Simulation summary

According to r²SCAN+rVV10, cubic Au (100) on a tetragonal MgSiAs2 (100) substrate, lattice match 4 has a closest atomic contact across the interface of 2.37 Å and an interfacial dipole of 0.512 eV.
According to r²SCAN+rVV10, C2/m NbAs2(10-1) on Cmcm Ca3VN3(001), fit 2 has a closest atomic contact across the interface of 2.48 Å and an interfacial dipole of 2.29 eV.
At the r²SCAN+rVV10 level, cubic Cu (100) on a tetragonal Ba4Sb2O (001) substrate shows a closest atomic contact across the interface of 2.76 Å and an interfacial dipole of 1.96 eV.
At the r²SCAN+rVV10 level, hexagonal TaSi2 (0001) on a cubic ZrO2 (111) substrate shows a closest atomic contact across the interface of 1.74 Å and an interfacial dipole of 0.105 eV.
According to r²SCAN+rVV10, I4/mmm Pt2Si(112) on Fd-3m ZnAl2S4(110) has a closest atomic contact across the interface of 2.29 Å and an interfacial dipole of -0.0200 eV.
According to r²SCAN+rVV10, hexagonal Zr (0001) on a tetragonal GeO2 (110) substrate has a closest atomic contact across the interface of 2.20 Å and an interfacial dipole of -1.12 eV.
According to r²SCAN+rVV10, cubic Pt (111) on a tetragonal TeO2 (101) substrate has a closest atomic contact across the interface of 2.09 Å and an interfacial dipole of 0.931 eV.
According to r²SCAN+rVV10, cubic LaH2 (110) on an orthorhombic PbZrO3 (001) substrate has a closest atomic contact across the interface of 2.26 Å and an interfacial dipole of -1.14 eV.